Computed values

At the r2SCAN+rVV10 shifted to the HSE06 gap level, β-Tl₂UO₂(TeO₃)₂ shows a refractive index at long wavelengths of 2.11, an electronic permittivity of 4.44, a refractive index at 589 nm of 2.18, a birefringence at long wavelengths of 0.059, a birefringence at 589 nm of 0.068 and a Abbe number of 22.
At the r2SCAN shifted to the HSE06 gap level, NaH4F5 in I41/a shows a refractive index at long wavelengths of 1.29, an electronic permittivity of 1.67, a refractive index at 589 nm of 1.30, a birefringence at long wavelengths of 0.014, a birefringence at 589 nm of 0.014 and a Abbe number of 130.
According to r2SCAN shifted to the HSE06 gap, orthorhombic Ba₂PdF₆ in Cmce has a refractive index at long wavelengths of 1.56, an electronic permittivity of 2.42, a refractive index at 589 nm of 1.57, a birefringence at long wavelengths of 0.024, a birefringence at 589 nm of 0.026 and a Abbe number of 62.
According to r2SCAN shifted to the HSE06 gap, cubic Ba₄Pu₃MoO₁₂ in Im3̄m has a refractive index at long wavelengths of 2.38, an electronic permittivity of 5.64, a refractive index at 589 nm of 1.91, an onset of direct absorption at 1 per μm of 1.67 eV, a computed onset above band gap of 0.22 eV and an onset of direct absorption at 10 per μm of 1.90 eV.
At the r2SCAN shifted to the HSE06 gap level, tetragonal SnF₃ in P4₂/mcm shows a refractive index at long wavelengths of 1.69, an electronic permittivity of 2.86, a refractive index at 589 nm of 1.73, a birefringence at long wavelengths of 0.015, a birefringence at 589 nm of 0.015 and a Abbe number of 25.
According to r2SCAN shifted to the HSE06 gap, orthorhombic KHfON in Pca2₁ has a refractive index at long wavelengths of 1.92, an electronic permittivity of 3.68, a refractive index at 589 nm of 1.96, a birefringence at long wavelengths of 0.036, a birefringence at 589 nm of 0.048 and a Abbe number of 28.
At the r2SCAN shifted to the HSE06 gap level, monoclinic Bi(TeO₃)F in P2₁/m shows a refractive index at long wavelengths of 1.92, an electronic permittivity of 3.69, a refractive index at 589 nm of 1.97, a birefringence at long wavelengths of 0.169, a birefringence at 589 nm of 0.190 and a Abbe number of 26.
According to r2SCAN shifted to the HSE06 gap, rhombohedral CaPdO₃ in R3̄ has a refractive index at long wavelengths of 2.40, an electronic permittivity of 5.78, a refractive index at 589 nm of 2.57, a birefringence at long wavelengths of 0.200, a birefringence at 589 nm of 0.242 and a Abbe number of 10.